DFT results

Task: estimate the DFT-LDA result for Co substituting for Mo (Co<sub>Mo</sub>) in scheelite-type strontium molybdate (12.5% Co).
Answer: net spin moment of the cell 1 μB and largest spin moment on one atom 0.503 μB

Q: What does hybrid DFT (HSE06) give for TlNiGaF<sub>6</sub> (P312, no. 149)?
A: The largest spin moment on one atom is 1.802 μB.

Task: estimate the hybrid DFT (HSE06) result for the (110) surface of ScAuZnAl (F-43m, no. 216) (6.8 Å film).
Answer: work function 4.06 eV

Task: estimate the PET-OMat-S (machine-learned potential) result for a neutral H interstitial defect (H<sub>i</sub>) in Cd<sub>2</sub>Zn<sub>5</sub>S<sub>7</sub> (R3m, no. 160) (42-atom cell, from the pure elements).
Answer: defect formation energy 1.51 eV

Q: What does HISS+SOC give for a (11-20)-oriented film of Y<sub>3</sub>C (about 7 Å thick, with Sc for the outermost Y)?
A: The work function is 2.83 eV.

Task: estimate the hybrid DFT (HSE06) result for the (001) surface of Hf<sub>2</sub>Zr<sub>2</sub>C<sub>3</sub> (P-1, no. 2) (16.8 Å film).
Answer: density of states within about 0.2 eV of the Fermi level 0.417 states/eV per atom

Task: estimate the hybrid DFT (HSE06) result for P substituting for O (P<sub>O</sub>) (next to 4 Ca and 2 Sr) in ordered Sr<sub>0.2</sub>Ca<sub>0.8</sub>O (C2/m, no. 12) (1 in 15).
Answer: calculated widest gap near the Fermi level 2.064 eV, calculated gap between filled and empty levels 1.211 eV, net spin moment of the cell 1 μB and largest spin moment on one atom 0.565 μB

Task: estimate the HSE06+D3 result for a sheet of In4Se3S (Pm) (1 layer).
Answer: calculated band gap 2.42 eV

Q: What does DFT-LDA give for Mg6In8Ga (R-3) (remark: doubtful: it includes the strain energy of another functional's geometry)?
A: The energy of formation is -0.03 eV/atom.

Q: What does hybrid DFT (HSE06) give for a neutral Si monovacancy (V<sub>Si</sub>) in BaSrSi (F-43m, no. 216) (24-atom cell)?
A: The net spin moment of the cell is 2 μB and the largest spin moment on one atom is 0.021 μB.

Task: estimate the HLE17 result for a neutral F interstitial defect (F<sub>i</sub>) in Y<sub>3</sub>ScO<sub>6</sub> (Cmc2<sub>1</sub>, no. 36) (40-atom cell).
Answer: net spin moment of the cell 0.997 μB and largest spin moment on one atom 0.151 μB

Q: What does hybrid DFT (HSE06) give for the (001) surface of Ti<sub>3</sub>Zn<sub>2</sub>N (P4<sub>1</sub>32, no. 213) (8.4 Å film)?
A: The calculated band gap is 0.00 eV.